DFT results

formula  space group  theory  minimum copper–silicon bond distance d_min [Å]  minimum lanthanum–copper bond distance d_min [Å]
LaCu2Si  R-3m  r²SCAN  2.41  3.05